| compound | case | theory | remark | C_Q (e²qQ/h) of ⁷¹Ga [MHz] |
|---|---|---|---|---|
| am-InGaZnO4 | Ga atom (bonded to 4 O at 1.79 to 1.90 Å), defect-free, quenched sample 8 | HSE06 on r2SCAN geometries | such values missed their lab check; a learned potential made the glass | 19.8 |